monoclinic Al2Cu2Te3Se (C2), erbium at the copper position, under the most favorable growth conditions for the defect | r2SCAN+rVV10 with HSE06 band edges (remark: further charges may be stable) | formation energy at the VBM for charge state -4 12.72 eV
γ-Y2Si2O7 (P21/c), (010) surface, ending in O over O and Y | DFT (r2SCAN) | surface energy γ 1.20 J/m2
orthorhombic GaPtLa (Pnma), neutral lanthanum vacancy, at the La-rich extreme | DFT (r2SCAN) | E_form 2.96 eV
SrGa2Si2O8 (C2/c), Al on Si's site, site 8f at 0.14 0.42 0.9 | r2SCAN with HSE06 band edges | unpaired electron number in the q = +1 state 0.00 | unpaired electron number in the q = 0 state 1 | unpaired electron number in the q = -1 state 0.00
tetragonal Rh5TiSc2B2 (110) (P4/mbm), top layer half a plane of Ti, then ScRh2 | DFT (r2SCAN) | Δz of surface Ti (positive away from the slab center) -0.14 Å
monoclinic CaTe2O5 (010) (P2_1/c), top layer O (out of TeO), then Ca, Te, Te (out of TeO) and O, from the bulk band edges | DFT (r2SCAN) | valence band maximum below the vacuum level 6.16 eV
delafossite RhAgO2, one silver and one rhodium atom with their lattice sites swapped, charge: 0 | DFT (r2SCAN) | total energy change on exchanging the positions of two nearby atoms 3.46 eV
K2Na2IrO4 (P21/c), (001) surface, ending in half a plane of K over O, Na2O, KIrO, O, O, KIrO, Na2O, O and 2 K, from the bulk band edges | hybrid DFT (HSE06) | conduction band minimum below the vacuum level 0.76 eV
orthorhombic RbF·H2O (100) (Pnma), top layer Rb, then F, from the bulk band edges | DFT (r2SCAN) | valence band maximum below the vacuum level 5.73 eV
Ag2SiO3 (P212121), interstitial H | DD-RSH-CAM | E(+/0) - E_VBM 3.06 eV | E_CBM - E(+/0) 0.09 eV
monoclinic Cd2K3SbO6 (C2/m), lithium at the cadmium position | r2SCAN with HSE06 band edges (remark: further charges may be stable) | unpaired electron number in the q = 0 state 1 | unpaired electron number in the q = -1 state 0.00
orthorhombic ZWP (Pbcn), aluminum at the zirconium position | r2SCAN with HSE06 band edges (remark: further charges may be stable) | unpaired electron number in the q = 0 state 1 | unpaired electron number in the q = -1 state 0.00
RbSc3F10 (Pmma), (001) surface, ending in half a plane of Sc over Rb, from the bulk band edges | DFT (r2SCAN) | valence band maximum below the vacuum level 8.84 eV
tetragonal ZnPd3Zr8 (001) (P4/mmm), top layer half a plane of Pd, then Zr, Zr, Pd, Zr, Zr and Zn | DFT (r2SCAN) | average surface stress (f_xx + f_yy)/2 (positive in tension) 1.2 N/m
wurtzite aluminum nitride, arsenic interstitial migration, q=-1 | RPA+ on r2SCAN's orbitals (remark: this method missed its lab check) | activation energy for 3D migration 1.66 eV
trigonal SnMgTe2 (P3m1) | r2SCAN+rVV10 | layer strain upon isolation from the bulk -0.5 % | layer-to-layer distance in the crystal 7.69 Å | minimum interatomic separation between neighbouring layers 3.49 Å
rhombohedral DyTlSe2 (R-3m), thallium antisite on the selenium site | r2SCAN+rVV10 with HSE06 band edges (remark: further charges may be stable; 4f levels left out) | E(0/−) - E_VBM 0.95 eV | E_CBM - E(0/−) 0.75 eV | E(−/2−) - E_VBM 1.04 eV | E_CBM - E(−/2−) 0.66 eV | E(2−/3−) - E_VBM 1.24 eV | E_CBM - E(2−/3−) 0.46 eV
SexFe1−xO2 (x = 0.938) (P4_2/mbc), random substitutional alloy | hybrid DFT (HSE06) (remark: The cell didn't keep the structure that is given, since its atoms moved up to 1.2 Å from their sites and it was strained by 5%, so its values are those of a distorted form) | calculated bandgap 1.83 eV
wurtz-stannite CdLi2SiS4, fluorine at the sulfur position, 4b position, fractional coordinates 0.22, 0.83, 0.88, optimal growth conditions for forming the defect | r2SCAN with HSE06 band edges | midgap formation energy 0.93 eV
SrFe2OSe2 (Pmmn) | DFT (r2SCAN) | net spin moment 0.00 μB/atom
triclinic Ti2HfCaO7 (P-1), nitrogen at the oxygen position, Wyck. 2i, x/a = 0.07, y/b = 0.22, z/c = 0.79 | r2SCAN with HSE06 band edges (remark: further charges may be stable) | E(3+/+) - E_VBM 1.84 eV | E_CBM - E(3+/+) 2.79 eV | E(+/−) - E_VBM 1.95 eV | E_CBM - E(+/−) 2.68 eV
α-quartz-type aluminium phosphate, hydrogen at an interstitial site | hybrid DFT (HSE06) | E(+/−) - E_VBM 4.97 eV | E_CBM - E(+/−) 2.74 eV
orthorhombic SrFe3P3O12 (011) (Imma), top layer Sr, then 2 O, half a plane of Fe, O and 2 P | r2SCAN+U | surface energy γ 0.87 J/m2
SrCuSeF (P4/nmm), neutral Cu vacancy, Cu-rich | DFT (r2SCAN) | ΔE_f without atomic relaxation 0.13 eV